Calculated properties

Compound  System  Method  Remark  Result
clean Si(001)-(2×1) under +3.0% biaxial strain  reaction GeH4(g) → GeH3* + H* (dissociative adsorption) at the two atoms of one dimer (bare Si and bare Si), 2.51 nm² slab cell  HSE06-D3(BJ)//r2SCAN+rVV10  not checked against measurements  precursor-state adsorption energy before reaction (negative = bound) -0.57 eV; ΔE$_{rxn}$ from the separated reactants to the product -2.46 eV
α-cristobalite SiO2(101) with 4.9 single silanols per nm²  reaction O-HfBr3* + NH3 → O-HfBr2(NH2)* + HBr (co-reactant's ligand exchange; following O-H* + HfBr4 → O-HfBr3* + HBr; the grafted Hf is bonded to one O and one OH of the surface), 1.63 nm² cell  r2SCAN+rVV10  not checked against measurements  precursor-state adsorption energy before reaction (negative = bound) -1.24 eV; energy of reaction between isolated reactants and isolated products 0.93 eV; reaction energy at the most stable site found, from separated reactants to separated products 0.81 eV; product-complex energy relative to the separated reactants (products adsorbed, not yet desorbed) 0.39 eV; energy cost of desorbing the gaseous product from the surface 0.54 eV